LAK with a full core hole on r2SCAN geometries gives an O atom (neighbours In at 2.14 Å (which has 5 O), In at 2.14 Å (6 O), In at 2.23 Å (6 O), In at 2.30 Å (6 O)) in amorphous oxide of In and Zn in the atomic ratio 5:1 (defect-free, quenched sample 6, 1 eV broadening, energy scale calibrated to ZnO's measured peak) (remark: not checked against measurements; a learned potential made the glass) an O K-edge absorption intensity at the top of peak 1 of 2 (as a cross section) of 1.15 Mb and a maximum cross-section σ_max of O K-edge absorption peak 2 of 2 of 0.73 Mb. r2SCAN with a full core hole predicts that an O atom (neighbours Zn at 1.92 Å (which has 4 O), Zn at 1.97 Å (4 O), Zn at 2.00 Å (4 O), In at 2.32 Å (6 O)) in amorphous phase of In-Ga-Zn-O with 5:1:3 cation stoichiometry (defect-free, quenched sample 5, 1 eV broadening, energy scale calibrated to ZnO's measured peak) (remark: not checked against measurements; a learned potential made the glass) has an O K-edge absorption intensity at the top of peak 1 of 2 (as a cross section) of 1.22 Mb and a maximum cross-section σ_max of O K-edge absorption peak 2 of 2 of 0.42 Mb. r2SCAN with half a core hole gives an O atom (neighbours Zn at 1.88 Å (which has 4 O), Zn at 1.98 Å (4 O), Zn at 2.12 Å (4 O), In at 2.30 Å (6 O)) in amorphous In-Zn oxide (In:Zn = 1:5) (defect-free, quenched sample 3, 1 eV broadening, energy scale calibrated to ZnO's measured peak) (remark: not checked against measurements; a learned potential made the glass) an O K-edge absorption intensity at the top of peak 1 of 4 (as a cross section) of 0.89 Mb, a maximum cross-section σ_max of O K-edge absorption peak 2 of 4 of 1.02 Mb, an O K-edge XANES intensity at the top of peak 3 of 4 (as a cross section) of 0.62 Mb and an O K-edge NEXAFS peak height (absolute cross section, 4th of 4 peaks) of 0.57 Mb. r2SCAN with a full core hole predicts that an O atom (neighbours Ga at 1.91 Å (which has 4 O), Ga at 1.92 Å (4 O), Ga at 1.98 Å (4 O); 2.19 Å from the defect) at an O vacancy (charge +2; the missing O was bonded to 3 Ga; nearest metals Ga at 1.8 Å, Ga at 1.8 Å, Ga at 2.3 Å, Zn at 3.3 Å and Zn at 3.4 Å) in amorphous oxide of Ga and Zn in the atomic ratio 1:1 (1 eV broadening, energy scale calibrated to ZnO's measured peak) (remark: not checked against measurements; a learned potential made the glass; includes a lasting rearrangement of the glass) has an O K-edge absorption intensity at the top of peak 1 of 2 (as a cross section) of 1.35 Mb and a maximum cross-section σ_max of O K-edge absorption peak 2 of 2 of 1.09 Mb. r2SCAN with a full core hole gives an O atom (neighbours Zn at 1.81 Å (which has 3 O), Ga at 1.84 Å (4 O), In at 2.07 Å (4 O); 2.31 Å from the defect) at an O vacancy (charge +2; the missing O was bonded to 2 In and 2 Zn; nearest metals In at 2.4 Å, Zn at 2.4 Å, Zn at 2.5 Å, In at 2.7 Å and Ga at 3.4 Å) in low-density amorphous InGaZnO4 (5.24 g/cm³) (1 eV broadening, energy scale calibrated to ZnO's measured peak) (remark: not checked against measurements; a learned potential made the glass) an O K-edge absorption intensity at the top of peak 1 of 3 (as a cross section) of 0.98 Mb, a maximum cross-section σ_max of O K-edge absorption peak 2 of 3 of 1.14 Mb and an O K-edge XANES intensity at the top of peak 3 of 3 (as a cross section) of 0.46 Mb. LAK with a full core hole on r2SCAN geometries gives an O atom (neighbours Ga at 1.92 Å (which has 5 O), In at 2.06 Å (6 O), In at 2.13 Å (6 O)) in amorphous oxide of In and Ga in the atomic ratio 2:1 (defect-free, quenched sample 3, 1 eV broadening, energy scale calibrated to ZnO's measured peak) (remark: not checked against measurements; a learned potential made the glass) an O K-edge absorption intensity at the top of peak 1 of 3 (as a cross section) of 0.75 Mb, a maximum cross-section σ_max of O K-edge absorption peak 2 of 3 of 0.76 Mb and an O K-edge XANES intensity at the top of peak 3 of 3 (as a cross section) of 0.49 Mb. r2SCAN with a full core hole predicts that an O atom (neighbours Ga at 1.90 Å (which has 4 O), Ga at 2.02 Å (6 O), In at 2.08 Å (5 O), In at 2.49 Å (6 O)) in amorphous oxide of In and Ga in the atomic ratio 1:2 (defect-free, quenched sample 6, 1 eV broadening, energy scale calibrated to ZnO's measured peak) (remark: not checked against measurements; a learned potential made the glass) has an O K-edge absorption intensity at the top of peak 1 of 3 (as a cross section) of 1.18 Mb, a maximum cross-section σ_max of O K-edge absorption peak 2 of 3 of 0.82 Mb and an O K-edge XANES intensity at the top of peak 3 of 3 (as a cross section) of 0.89 Mb. LAK with a full core hole on r2SCAN geometries gives an O atom (neighbours Zn at 1.92 Å (which has 4 O), Zn at 1.93 Å (4 O), In at 2.08 Å (6 O)) in amorphous oxide of In and Zn in the atomic ratio 1:2 (defect-free, quenched sample 4, 1 eV broadening, energy scale calibrated to ZnO's measured peak) (remark: not checked against measurements; a learned potential made the glass) an O K-edge absorption intensity at the top of peak 1 of 3 (as a cross section) of 0.92 Mb, a maximum cross-section σ_max of O K-edge absorption peak 2 of 3 of 0.74 Mb and an O K-edge XANES intensity at the top of peak 3 of 3 (as a cross section) of 0.53 Mb. LAK with a full core hole on r2SCAN geometries predicts that an O atom (neighbours In at 2.07 Å (which has 5 O), In at 2.23 Å (6 O), In at 2.27 Å (6 O), In at 2.39 Å (5 O); 2.26 Å from the defect) at an O vacancy (charge +2; the missing O was bonded to 3 In and 1 Ga; nearest metals In at 2.2 Å, In at 2.3 Å, Ga at 2.4 Å, In at 2.5 Å and In at 3.3 Å) in amorphous phase of In-Ga-Zn-O with 2:1:1 cation stoichiometry (1 eV broadening, energy scale calibrated to ZnO's measured peak) (remark: not checked against measurements; a learned potential made the glass) has an O K-edge absorption intensity at the top of peak 1 of 2 (as a cross section) of 1.16 Mb and a maximum cross-section σ_max of O K-edge absorption peak 2 of 2 of 0.67 Mb. r2SCAN with a full core hole predicts that an O atom (of a hydroxyl; neighbours Zn at 2.03 Å (which has 4 O), Ga at 2.09 Å (5 O), Zn at 2.09 Å (4 O); H at 0.973 Å; 0.97 Å from the defect) at interstitial H (charge +1; as a hydroxyl; nearest metals Ga at 2.3 Å, Zn at 2.5 Å, Zn at 2.5 Å, Ga at 2.9 Å and Ga at 3.1 Å) in amorphous oxide of Ga and Zn in the atomic ratio 2:1 (1 eV broadening, energy scale calibrated to ZnO's measured peak) (remark: not checked against measurements; a learned potential made the glass) has an O K-edge absorption intensity at the top of peak 1 of 3 (as a cross section) of 1.71 Mb, a maximum cross-section σ_max of O K-edge absorption peak 2 of 3 of 1.01 Mb and an O K-edge XANES intensity at the top of peak 3 of 3 (as a cross section) of 0.51 Mb. LAK with a full core hole on r2SCAN geometries predicts that an O atom (neighbours In at 2.08 Å (which has 6 O), In at 2.10 Å (5 O), In at 2.14 Å (5 O); 2.88 Å from the defect) at an O vacancy (charge 0; the missing O was bonded to 3 In; nearest metals In at 1.6 Å, In at 2.0 Å, In at 2.3 Å, In at 3.6 Å and In at 3.6 Å) in amorphous oxide of In and Zn in the atomic ratio 2:1 (1 eV broadening, energy scale calibrated to ZnO's measured peak) (remark: not checked against measurements; a learned potential made the glass; it may ionize in a larger cell) has an O K-edge absorption intensity at the top of peak 1 of 3 (as a cross section) of 0.92 Mb, a maximum cross-section σ_max of O K-edge absorption peak 2 of 3 of 0.64 Mb and an O K-edge XANES intensity at the top of peak 3 of 3 (as a cross section) of 0.58 Mb. r2SCAN with a full core hole predicts that an O atom (neighbours In at 2.03 Å (which has 6 O), In at 2.09 Å (5 O), In at 2.16 Å (6 O)) in amorphous oxide of In and Ga in the atomic ratio 3:1 (defect-free, quenched sample 7, 1 eV broadening, energy scale calibrated to ZnO's measured peak) (remark: not checked against measurements; a learned potential made the glass) has an O K-edge absorption intensity at the top of peak 1 of 3 (as a cross section) of 1.13 Mb, a maximum cross-section σ_max of O K-edge absorption peak 2 of 3 of 0.75 Mb and an O K-edge XANES intensity at the top of peak 3 of 3 (as a cross section) of 0.44 Mb.